Calculated properties

Formula, Case, Functional, Result
the reactant complex of the gas-phase protolysis Rh(EtCp)(CO)2 + HCOOH → Rh(HCOO)(CO)2 + EtCpH, singlet; EtCpH: 1-ethylcyclopentadiene, ωB97X-D3(BJ), H-C bond distance (bond that forms during the reaction) 2.82 Å; H-C Mayer bond order (bond formed by the reaction) 0.00
gas-phase TS for protolytic formation of Mo(CH₂CHCH₂)₃I from Mo(CH₂CHCH₂)₄ and HI with release of CH₃CHCH₂, reaction step 2 of 2 on the singlet potential energy surface, ωB97X-D3(BJ), H-C bond distance (bond that forms during the reaction) 1.10 Å; H-C Mayer bond order (bond formed by the reaction) 0.93
"precursor complex for gas-phase protolysis, AlH(CH₃)₂ + HN(CH₃)₂ → AlH(N(CH₃)₂)(CH₃) + CH₄", multiplicity: singlet, ωB97X-D3(BJ), H-C bond distance (bond that forms during the reaction) 3.21 Å; H-C Mayer bond order (bond formed by the reaction) 0.00
gas-phase TS for protolytic formation of GaH₃ from GaH₂(CH₃) and H₂ with release of CH₄, singlet-state reaction, ωB97X-D3(BJ), d(H–C) of the forming bond 1.50 Å; BO_Mayer(H–C) of the forming bond 0.30
reactant complex of the gas-phase protolysis TiCpCl3 + N2H4 → Ti(NH2NH)Cl3 + CpH, multiplicity: singlet, ωB97X-D3(BJ), H-C bond distance (bond that forms during the reaction) 2.83 Å; H-C Mayer bond order (bond formed by the reaction) 0.00
the transition state of the gas-phase protolysis Pt(CH3)2Cp(OH) + H2O → Pt(CH3)Cp(OH)2 + CH4, singlet path, ωB97X-D3(BJ), d(H–C) of the forming bond 1.31 Å; BO_Mayer(H–C) of the forming bond 0.50
transition state of the gas-phase protolysis Ti(N(CH3)2)3Cp + HCOOH → Ti(N(CH3)2)3(HCOO) + CpH, singlet-state reaction, ωB97X-D3(BJ), d(H–C) of the forming bond 1.41 Å; BO_Mayer(H–C) of the forming bond 0.46
activated complex in the gas-phase protolytic reaction Ga(CH₃)₃ + (CH₃)₃CNH₂ → Ga((CH₃)₃CNH)(CH₃)₂ + CH₄, singlet-state reaction, ωB97X-D3(BJ), d(H–C) of the forming bond 1.42 Å; BO_Mayer(H–C) of the forming bond 0.48